{"formula": "Cu2TaAl", "sg": "Cm, No. 8", "xc": "r²SCAN", "energy of formation [eV/atom]": -0.16}
{"formula": "V2Cr3Si", "sg": "Cmcm, No. 63", "xc": "r²SCAN", "energy of formation [eV/atom]": -0.22}
{"formula": "BaSn", "sg": "Pm-3m, No. 221", "xc": "r²SCAN", "energy of formation [eV/atom]": -0.62}
{"formula": "Pb3S", "sg": "P3, No. 143", "xc": "r²SCAN+rVV10", "energy of formation [eV/atom]": -0.29}
{"formula": "Co2ClF3", "sg": "P-1, No. 2", "xc": "r²SCAN+U+rVV10", "energy of formation [eV/atom]": -1.97}
{"formula": "FeNi4Al6", "sg": "Immm, No. 71", "xc": "r²SCAN", "energy of formation [eV/atom]": -0.54}
{"formula": "Co2Al9", "sg": "P2_1/c, No. 14", "xc": "r²SCAN", "energy of formation [eV/atom]": -0.28, "experiment": "formation enthalpy -79.2 kcal/mol (298 K)"}
{"formula": "Ta4SnAs5", "sg": "Cm, No. 8", "xc": "r²SCAN+rVV10", "energy of formation [eV/atom]": -0.53}
{"formula": "As2Te3", "sg": "R-3c", "xc": "r²SCAN+D4", "energy of formation [eV/atom]": 0.15, "experiment": "As2Te3 (C2/m): formation enthalpy -0.078 eV/atom (298 K)"}
{"formula": "TiSi3", "sg": "Cmcm, No. 63", "xc": "r²SCAN", "energy of formation [eV/atom]": -0.34}
{"formula": "MgHf2Ta2C2", "sg": "P6_3/mmc, No. 194", "xc": "r²SCAN", "energy of formation [eV/atom]": -0.52}
{"formula": "Ta3SiBi2", "sg": "P1, No. 1", "xc": "r²SCAN+rVV10", "energy of formation [eV/atom]": -0.23}
{"formula": "AlTi4Mo16S32", "sg": "P-43m, No. 215", "xc": "r²SCAN", "energy of formation [eV/atom]": -0.95}
{"formula": "Co2Pd7Te6", "sg": "C2", "xc": "r²SCAN", "energy of formation [eV/atom]": -0.26}
{"formula": "Ta3CoB4", "sg": "I41/amd", "xc": "r²SCAN", "energy of formation [eV/atom]": -0.73}
{"formula": "K3Na(SeS)(CO3)", "sg": "P31m, No. 157", "xc": "r²SCAN", "energy of formation [eV/atom]": -1.56}